First-principles data

compound; symmetry; functional; remark; result
PbYbF7; P21; r2SCAN shifted to the HSE06 gap; -; "energy at which direct absorption first reaches 1 per micrometre 4.97 eV; computed energy difference ΔE (absorption onset minus band gap) 0.01 eV; energy at which direct absorption first reaches 10 per micrometre 6.89 eV; α_dir(589 nm) 0.00 per μm; ideal solar conversion efficiency of a 0.5 micron thick PV cell without phonon-assisted absorption 0.0 %"
CuSbOS; Pbcm; r2SCAN shifted to the HSE06 gap; -; "zero-frequency electronic refractive index 2.83; electronic dielectric constant 8.00; real refractive index (589 nm) 3.22; double refraction at long wavelengths 0.221; optical birefringence at 589 nm 0.426; energy at which direct absorption first reaches 1 per micrometre 1.75 eV"
La-Rh-Zn compound LaRhZn₂; Cmcm; DFT (r2SCAN); -; formation energy -0.60 eV/atom
Ca-Y-Pt compound CaYPt; P6̄2m; DFT (r2SCAN); -; cell volume per atom 25.7 Å3/atom
CaAuF₄ (calcium gold fluoride); I4/mcm; DFT (r2SCAN); -; "hydrostatic pressure coefficient of the energy gap 2.5 meV/GPa; computed volume deformation potential of the band gap aV -0.20 eV; computed aV (lowest direct gap) -0.26 eV; d ln μ/d ln V of the magnetic moment μ 0.06; bulk modulus B 80.8 GPa"
Li₂PbSiSe₄; Cm; r2SCAN shifted to the HSE06 gap with spin–orbit coupling; -; "computed energy difference ΔE (absorption onset minus band gap) 0.06 eV; energy at which direct absorption first reaches 10 per micrometre 2.31 eV; α_dir(589 nm) 6.1 per μm; ideal solar conversion efficiency of a 0.5 micron thick PV cell without phonon-assisted absorption 26.0 %"
As₈Te₉; R3̄m; r2SCAN+rVV10; -; "ε1 at 633 nm -19; imaginary part of the dielectric function at 633 nm 63"
TlHoTe₂ (thallium holmium telluride); R3̄m; r2SCAN+rVV10; 4f levels left out; "hydrostatic pressure coefficient of the energy gap -147 meV/GPa; computed volume deformation potential of the band gap aV 5.42 eV; computed aV (lowest direct gap) 3.85 eV; bulk modulus B 36.9 GPa"